crystal  space group  method  ΔEf [eV atom⁻¹]
TiFeCo2Al2  P-3m1, trigonal  r²SCAN  -0.46